infinite-layer SrCuO2 (P4/mmm), +2.25% uniaxial strain along [100] by PBEsol → average DOS within approximately ±0.2 eV of the Fermi level 0.181 states/eV per atom, average v_F 6.675 10⁵ m/s, strain energy 3.985 meV per atom, σ (uniaxial, tension positive) 4.269 GPa
BiSeBr (P21/m), +1.12% shear strain between [010] and [100] by rVV10 → strain energy 0.099 meV per atom, τ 0.086 GPa
barium calcium magnesium telluride (BaCaMgTe₃) (Cmcm), (100) biaxial strain, ε_∥ = +3%, ε_⊥ = 0 by HSE06 → calculated smallest valence-to-conduction band gap at the same k-point 2.473 eV
Sn₂GeSi₉ (P3m1), uniaxial strain ε = +2.4% along [0001] by r²SCAN → volume 22.9 A^3/atom
SrMgAg2In2 (P-3m1) by PBEsol → average DOS within approximately ±0.2 eV of the Fermi level 0.428 states/eV per atom, direction-averaged Drude plasma frequency 5.198 eV, in-plane Drude plasma frequency 5.895 eV, intraband plasma energy for polarisation parallel to the c axis 3.397 eV, ρ × λ (directional average) 14.90 10⁻¹⁶ Ω m², bulk resistivity × MFP, basal plane 12.14 10⁻¹⁶ Ω m²
indium gallium phosphide (InGaP₂) (Cm) by GW (G₀W₀@r2SCAN) → calculated smallest valence-to-conduction band gap at the same k-point 1.874 eV; vs experiment: Ga0.5In0.5P (alloy, F-43m): band gap 1.92 eV (298 K, totally disordered alloy, near 1:1 Ga:In)
hexagonal Sb2Te (P-3m1), +2% biaxial strain in the (0001) plane by rev-vdW-DF2 → volume 32.5 A^3/atom
4H-Ag (P6₃/mmc), (0001) biaxial strain, ε_∥ = +2%, ε_⊥ = 0 by r²SCAN → average DOS within approximately ±0.2 eV of the Fermi level 0.271 states/eV per atom, average v_F 14.13 10⁵ m/s, mean in-plane stress (negative in compression) 4.057 GPa
ScPd2Zn2 (P-3m1) by LDA → volume 16.5 A^3/atom
rock salt CaO (Fm-3m), (111) biaxial strain, ε_∥ = +1.6%, ε_⊥ = 0 by PBEsol → calculated smallest valence-to-conduction band gap at the same k-point 3.911 eV; vs experiment: unstrained CaO (NaCl structure, Fm-3m): smallest direct gap 6.88 eV (2 K, at X)
Ni-Cu compound Ni₇Cu (Fm-3m) by PBEsol → volume 10.5 A^3/atom
LaAlSeS (Pm) by HSE06 → shortest La nearest-neighbour distance 3.046 Å, longest La bond length in the first coordination shell 3.197 Å
K₂ZnGeCl₆ (R3) by r²SCAN (remark: doubtful: two programs disagree under PBEsol) → volume 31.8 A^3/atom
TaIrPtNi (I-4m2) by r²SCAN (remark: without LO-TO splitting) → top zone-centre optical mode 209 cm⁻¹
w-BN, uniaxial strain ε = -4.5% along [11-20] by QSGW → calculated electronic band gap 6.79 eV; vs experiment: unstrained BN (hexagonal, P63/mmc): band gap 6.4 eV (approximate)
PtNiGe2Si2 (R-3m), +2.4% uniaxial strain along [0001] by HISS → calculated electronic band gap 0.00 eV
lanthanum gold zinc silicide (La₂AuZnSi₂) (P-6m2) by SevenNet-0 (machine-learned potential) → ΔH_f -0.76 eV atom⁻¹
SrCaMgAsBi (Cmc2₁) by PBEsol (remark: doubtful: two programs disagree under PBEsol) → direction-averaged hole mass m_h (harmonic mean) 0.264 mₑ
SnBi₂Se₂Te₂ (R3m), (0001) biaxial strain, ε_∥ = +1.6%, ε_⊥ = 0 by OFR2 → calculated electronic band gap 0.00 eV
vanadium platinum sulfide (VPt₂S₆) (C2/m), with the lattice vectors of SnPt₂S₆ by r2SCAN+D3(BJ) (remark: doubtful: the run may have ended in a false, metastable or unconverged electronic or spin state) → softest optical mode frequency at q = 0 (negative if unstable) -453.0 cm⁻¹
Mo-Cu-Zn compound MoCuZn (P4mm) by PBEsol → bulk resistivity × MFP, basal plane 7.578 10⁻¹⁶ Ω m², ρ × λ parallel to the c axis 15.14 10⁻¹⁶ Ω m², ν (Hill average) 0.350, aggregate compressional wave velocity V_P 5.201 km/s, polycrystalline shear wave velocity 2.497 km/s, elastic Debye temperature θ_D 352.3 K
YZnPO (R-3m) by HISS → calculated electronic band gap 2.31 eV
AlNb2Mo2W (Cm) by LDA (remark: doubtful: it includes the strain energy of another functional's geometry) → mixing energy relative to AlNb₂Mo₃ and AlNb₂W₃ in the Cmmm structure 4.894 meV per atom
silver nickel vanadium sulfide (AgNi₂VS₄) (P-42m), under uniaxial strain of +2.4% in the [110] direction, other dimensions fixed by HSE06 (remark: doubtful) → calculated electronic band gap 1.32 eV